DFT results

formula, symmetry, system, experiment, functional, remark, result
Mg2Cd2I5Cl3, -, sheet, -, PW91, -, ionization energy 6.13 eV
Hf3 Ni1 Si4, Pm, -, -, PET-OMat-S (machine-learned potential), -, elastic Debye temperature 302.5 K
Mo1 Se3 Te1 W1, P3m1, "neutral Li interstitial, 24-atom supercell, elemental reference states", -, PBE, doubtful: it includes the strain energy of another functional's geometry, formation energy 0.34 eV
Si4 Ta1 Ti3, Pmmm, "As-on-Si substitution (site 2 of 2), 12.5% As doping", -, SCAN, -, density of states within about 0.4 eV of the Fermi level 0.505 states/eV per atom
TaW3Se4Te4, P3m1, "neutral Te-on-Se antisite (site 1 of 4), 36-atom cell", -, r2SCAN+rVV10, -, density of states within about 0.4 eV of the Fermi level 0.212 states/eV per atom
Al1 Co1 Cu1, F-43m, "In-on-Al substitution, 1 out of 8", -, r²SCAN, "doubtful: the cells may differ in a second way, such as a distortion that only some of them made, so their differences needn't come from the stated change", lattice constant a 5.626 Å; mean distance from the doped site to its 4 nearest neighbours 2.576 Å; change in volume per atom 4.708 %
α-molybdenum(IV) telluride, -, "Fe-on-Mo substitution, 1 out of 8", -, LDA, -, net spin moment of the cell 2 μB; largest spin moment on one atom 2.201 μB
La2O2Se (lanthanum oxyselenide), P-3m1, -, -, LDA, -, calculated widest gap near the Fermi level 2.268 eV; calculated gap between filled and empty levels 2.268 eV
Bi1 Br1 Cd1 O2, P2_1/m, "neutral Cd interstitial, 30-atom supercell, elemental reference states", -, PBE, doubtful: it includes the strain energy of another functional's geometry, formation energy 2.33 eV
ordered Hf0.2Zr0.8, P-6m2, -, -, PBEsol, -, density of states within about 0.4 eV of the Fermi level 1.130 states/eV per atom; shear modulus (Hill average) 41.50 GPa; Young's modulus (Hill average) 109.8 GPa; elastic constant C11 161.5 GPa; elastic constant C12 66.60 GPa; elastic constant C13 71.27 GPa
Cr1 Mo3 N4(11-20), P-6m2, 5.6 Å thick layer, -, SevenNet-l3i5 (machine-learned potential), -, surface energy 1.86 J/m2
Sb2S3 (diantimony trisulfide), Pnma, -, formation enthalpy = -36 kcal/mol (298 K), SevenNet-l3i5+D3(BJ) (machine-learned potential), -, formation energy -0.39 eV/atom
Hf3 N6 Nb2 Ti1(100), C2/m, 13.4 Å thick layer, -, RPBE, doubtful: it includes the strain energy of another functional's geometry, surface energy 1.13 J/m2
As3 In5 P1 Sb1, P1, -, -, RPBE, doubtful: it includes the strain energy of another functional's geometry, energy of mixing from In5P2As3 and In5Sb2As3 in the C2 structure 5.768 meV/atom
R8 elemental silicon, -, "neutral H interstitial, cell size N_atoms = 32", -, optB88-vdW, doubtful, net spin moment of the cell 0.001 μB; largest spin moment on one atom 0.000 μB
Hg6 S1 Se2 Te3, P3m1, "neutral antisite S on the Se sublattice (site 2 of 2), 36-atom supercell, elemental reference states", -, r²SCAN, -, formation energy 0.19 eV
Co1 Ni1 Pd1, P-3m1, -, -, LDA, -, density of states within about 0.4 eV of the Fermi level 1.327 states/eV per atom; spin polarisation near the Fermi level -60.72 %; largest spin moment on one atom 1.758 μB
alpha-CTa2(11-20), -, 6.2 Å thick layer, -, PBEsol, -, work function 3.68 eV
Al3 Co1 Ni2(010), P2_1/m, 4.0 Å thick layer, -, PBEsol, -, calculated band gap 0.00 eV
C3 Hf3 N1 Zr1, R3m, "P-on-C substitution (site 3 of 3), 1 out of 12", -, SevenNet-0 (machine-learned potential), -, substitution energy 0.51 eV
Co1 Cu2 Ni2(110), I4/mmm, 3.5 Å thick layer, -, MACE-MPA-0 (machine-learned potential), -, surface energy 1.99 J/m2
RbAsF6 (rubidium hexafluoroarsenate(V)), R-3, "(11-20) slab, 11.4 Å thick layer", -, HSE06@PBE, -, electron affinity 3.16 eV
Al6 Ga1 N8 Sc1, F-43m, -, -, PBEsol, -, volume 11.0 Å³/atom
ordered NbS1.5Se0.5, P3m1, "neutral antisite S on the Se sublattice (site 1 of 2), cell size N_atoms = 36", -, PBE, doubtful, density of states within about 0.4 eV of the Fermi level 0.679 states/eV per atom
NiFe, P-6m2, "(11-20) surface, 6.2 Å film", -, PBE, -, work function 3.76 eV
C1 N2 Nb1 W2, C2, "neutral N interstitial, cell size N_atoms = 24", -, optB88-vdW, -, density of states within about 0.4 eV of the Fermi level 0.270 states/eV per atom
Ge1 Si1 W1(010), Pmmn, 4.0 Å thick layer, -, MACE-MPA-0 (machine-learned potential), -, surface energy 1.70 J/m2
Cu1 I4 Na3, P-43m, -, -, PBE+D3, -, volume 38.6 Å³/atom
Al1 As2 Ga2 Sb1, Imm2, "neutral vacant Ga site (next to 4 As), cell size N_atoms = 30", -, PBE, "doubtful: the moment doesn't fit the electron count, so bands are partly filled on this k-mesh", calculated widest gap near the Fermi level 0.299 eV; calculated gap between filled and empty levels 0.000 eV
Fe3Co2Ni, P4/mmm, -, -, revTPSS, -, density of states within about 0.4 eV of the Fermi level 0.875 states/eV per atom; spin polarisation near the Fermi level -66.36 %; largest spin moment on one atom 2.833 μB
CdZn3S2Se2, P3m1, -, -, PBE, -, hole mass (harmonic mean over directions) 0.337 m_e; shear modulus (Hill average) 24.40 GPa; Young's modulus (Hill average) 64.07 GPa; elastic constant C11 88.97 GPa; elastic constant C12 41.39 GPa
ZrN (zirconium(III) nitride), P6_3/mmc, "neutral vacant Zr site, 36-atom supercell, Zr-rich conditions", -, r²SCAN, doubtful: it includes the strain energy of another functional's geometry, formation energy 4.25 eV